Calculated properties

Co3AsP (space group P21/m) was studied in r2SCAN+rVV10, where its E_f equals -0.3 eV/atom.
orthorhombic WFeSi (space group Cmcm) was studied in DFT-r2SCAN, where its largest atomic magnetic moment equals 1.68 Bohr magnetons, its μ_0M_s equals 0.00 T, its magnitude of the spin polarization at the Fermi level equals 0.00 % and its FM stabilisation energy against the most favourable competing order equals -7.5 meV per magnetic atom.